Simulation summary

Calculations on a nearest-neighbor Be_Si–Mg_Si pair in 4H-carborundum (4H polytype, charge -1, spin 1/2, on the hexagonal site of Si and the hexagonal site of Si, about C1 symmetry, nucleus: Be with 3 C at 1.78 to 1.82 Å, part of the defect, 3.61 Å from the atom with the most spin) with PBEsol on HSE06 geometries (remark: may be spin-contaminated) yield a ⁹Be isotropic hyperfine interaction constant a of 0.19 MHz, a ⁹Be dipolar HFC constant A_dip (A∥ = A_iso + 2A_dip) of 0.11 MHz, a ⁹Be nuclear quadrupolar coupling constant CQ of 1.31 MHz and an integrated spin magnetization in the atom's Voronoi volume of 0.002 electrons.
With HSE06, we obtain for a nearest-neighbor B_Ga–Beᵢ pair in wurtzite gallium mononitride (charge +1, spin 1/2, about Cs symmetry, nucleus: Be with 3 N at 1.62 to 1.80 Å, 1 B at 1.89 Å and 3 Ga at 2.38 to 2.54 Å, part of the defect, 1.89 Å from the atom with the most spin) (remark: this charge is never the stable one) a ⁹Be isotropic hyperfine interaction constant a of 0.47 MHz, a ⁹Be dipolar HFC constant A_dip (A∥ = A_iso + 2A_dip) of -0.74 MHz, a ⁹Be nuclear quadrupolar coupling constant CQ of -1.25 MHz, a η_EFG of 0.51, an integrated spin magnetization in the atom's Voronoi volume of 0.023 electrons and a p-orbital spin population in the atom's PAW sphere of 0.009 electrons.